DFT results

Calculations on rhombohedral ordered HgS$_{0.75}$Se$_{0.25}$ (No. 160) (on the lattice of Cd4S3Se) with r²SCAN yield a calculated energy gap of 0.00 eV. With r²SCAN, we obtain for monoclinic Mg$_2$SnPbS$_2$Se$_2$ (No. 8) (+2% uniaxial strain along [001], other dimensions held) a calculated energy gap of 1.35 eV.